Calculated properties

Q: What does DFT (PBEsol) give for trigonal AlAsCa (P3m1, No. 156)?
A: The elastic constant C33 is 56.50 GPa, the elastic constant C44 is 33.02 GPa, the Poisson's ratio (Hill average) is 0.262, the longitudinal speed of sound in a polycrystal is 5.106 km/s, the transverse speed of sound in a polycrystal is 2.900 km/s and the elastic Debye temperature is 333.1 K.

Q: What does DFT (PBEsol) give for trigonal AuIn2Ni2 (P3m1, No. 156)?
A: The elastic constant C33 is 261.1 GPa and the elastic constant C44 is 36.08 GPa.

Q: What does DFT-LDA give for trigonal Ba2NbS6Ti (P-3m1, No. 164)?
A: The elastic constant C33 is 160.7 GPa and the elastic constant C44 is 2.49 GPa.

Task: estimate the DFT (PBE) result for HfZrN2 (P-6m2).
Answer: elastic constant C33 529.2 GPa and elastic constant C44 121.0 GPa

Task: estimate the DFT (PBEsol) result for trigonal InN3Ti2 (P-3m1, No. 164).
Answer: elastic constant C33 425.2 GPa and elastic constant C44 131.3 GPa

Task: estimate the r2SCAN+D3(BJ)-ATM result for tetragonal LaO8Si2Ta (I-4m2, No. 119).
Answer: elastic constant C33 473.2 GPa, elastic constant C44 62.80 GPa, Poisson's ratio (Hill average) 0.337, longitudinal speed of sound in a polycrystal 7.109 km/s, transverse speed of sound in a polycrystal 3.526 km/s and elastic Debye temperature 518.4 K

Task: estimate the DFT (PBEsol) result for ScBiAlGaO6 (R3).
Answer: elastic constant C33 218.5 GPa, elastic constant C44 72.08 GPa, highest zone-centre vibration of the computed cell 686.0 cm⁻¹, energy of mixing from ScBiAl2O6 and ScBiGa2O6 in the R3 structure 8.599 meV/atom, Poisson's ratio (Hill average) 0.291 and longitudinal speed of sound in a polycrystal 6.223 km/s

Task: estimate the DFT (PBE) result for Hf3CN2 (I4/mmm).
Answer: elastic constant C33 518.6 GPa, elastic constant C44 160.5 GPa, Poisson's ratio (Hill average) 0.212, longitudinal speed of sound in a polycrystal 6.108 km/s, transverse speed of sound in a polycrystal 3.691 km/s and elastic Debye temperature 529.9 K

Q: What does PBE+D3(BJ) give for trigonal Hf3Se8Sn (P-3m1, No. 164)?
A: The elastic constant C33 is 38.36 GPa, the elastic constant C44 is 10.68 GPa and the energy of mixing from SnSe2 and HfSe2 in the P-3m1 structure is 42.68 meV/atom.

Task: estimate the DFT (PBE) result for Ta2N (P-31m).
Answer: elastic constant C33 472.1 GPa and elastic constant C44 165.7 GPa

Q: What does PBE+D3(BJ) give for Mg2SiSe6S (R3)?
A: The elastic constant C33 is 30.55 GPa, the elastic constant C44 is 11.89 GPa and the Poisson's ratio (Hill average) is 0.236.

Q: What does DFT-LDA give for trigonal C3NbTaTi (P3m1, No. 156)?
A: The elastic constant C33 is 567.8 GPa and the elastic constant C44 is 252.7 GPa.

Q: What does DFT (PBEsol) give for tetragonal NbW4 (I4/mmm, No. 139)?
A: The elastic constant C33 is 501.3 GPa, the elastic constant C44 is 128.3 GPa, the Poisson's ratio (Hill average) is 0.296, the longitudinal speed of sound in a polycrystal is 5.298 km/s, the transverse speed of sound in a polycrystal is 2.852 km/s and the elastic Debye temperature is 376.3 K.

Q: What does DFT (PBEsol) give for ZrN (P63/mmc)?
A: The elastic constant C33 is 546.3 GPa and the elastic constant C44 is 128.0 GPa.

Q: What does PBE+D3(BJ) give for rhombohedral BiSbSeTe2 (R3m, No. 160)?
A: The elastic constant C33 is 51.23 GPa and the elastic constant C44 is 35.84 GPa.

Task: estimate the DFT (PBEsol) result for trigonal AlGa2PSb2 (P3m1, No. 156).
Answer: elastic constant C33 123.0 GPa and elastic constant C44 29.17 GPa